First-principles data

formula, space group, system, method, intragrain lattice thermal conductivity along a for a grain size of 100 nm [W/(m K)], grain-interior phonon thermal conductivity parallel to b at 100 nm grain size [W/(m K)], phonon thermal conductivity in the c direction inside one 100 nm grain [W/(m K)]
GaMg2AgS4, "I-42m, tetragonal", at T = 300 K, r2SCAN, 2.3, 2.3, 1.8
SnCa3Te4, "P4/mmm, tetragonal", at T = 300 K, r²SCAN+rVV10, 3.4, 3.4, 1.9
defect chalcopyrite HgGa2S4, I-4, at 300 K, r2SCAN, 1.3, 1.3, 1.3
Ca3Al2(SeO3)6, R-3c, at 600 K, r2SCAN, 1.7, 1.7, 1.2
Sn2Sr5P6, "Pbam, orthorhombic", at T = 600 K, r²SCAN+rVV10, 0.97, 0.96, 1.9
Sr6ScGaB6O18, "R-3, rhombohedral", at T = 600 K, r2SCAN, 1.3, 1.3, 1.7
Ca4SiP4, "P42/nmc, tetragonal", at T = 300 K, r2SCAN, 3.3, 3.3, 2.5
AgLa3SiS7, "P63, hexagonal", at T = 600 K, r2SCAN, 0.74, 0.74, 1.6
LiBaPO4, P31c, at 300 K, r2SCAN, 0.75, 0.75, 1.1
BaSc2P4O14, "P-1, triclinic", at T = 600 K, r2SCAN, 1.5, 1.4, 1.4
AgNaF4, "I4/mcm, tetragonal", at T = 300 K, r2SCAN, 1.5, 1.5, 1.4
BeZnSe2, "Pmn21, orthorhombic", at T = 300 K, r2SCAN, 10, 6.7, 7.4
MgCu2SiTeSe3, "Cm, monoclinic", at T = 600 K, r2SCAN, 1.2, 1.4, 1.1
AlZnLa3S7, "P63, hexagonal", at T = 600 K, r2SCAN, 0.75, 0.75, 1.0
PtMgO3, "R3c, rhombohedral", at T = 300 K, r2SCAN, 16, 16, 19
RbLu(SO4)2, P2/c, at 300 K, r2SCAN, 0.75, 1.4, 1.3
KNdS2, R-3m, at 300 K, r²SCAN+rVV10, 4.0, 4.0, 1.5
Ti2CuO5, "C2/c, monoclinic", at T = 600 K, r2SCAN, 2.7, 2.8, 3.6
monoclinic SiP2O7, P21/c, at 300 K, r2SCAN, 8.2, 4.8, 7.1
Ti3O3N2, Cm, at 300 K, r2SCAN, 4.7, 6.4, 6.1
EuH2, "Pnma, orthorhombic", at T = 300 K, r2SCAN, 5.1, 6.2, 5.3
Ta3AgO8, "Ibam, orthorhombic", at T = 600 K, r2SCAN, 2.3, 1.9, 2.1
NiLa2Ba2Te2O12, "R-3, rhombohedral", at T = 600 K, r²SCAN+U, 1.5, 1.5, 1.2
CdGaON, Pca21, at 600 K, r2SCAN, 3.5, 3.6, 4.8